First-principles data

- monoclinic ZrO2 (space group P21/c), La on Zr's site next to a vacancy of O, charge -2, spin 1/2, on the O site with 3 Zr at a mean 2.09 Å, about C1 symmetry, nucleus: Zr with 7 O at 2.11 to 2.26 Å, 3.27 Å from the atom with the most spin: PBEsol on HSE06 geometries (remark: not checked against measurements) quadrupole interaction constant eQV_zz/h for zirconium-91 -16.4 MHz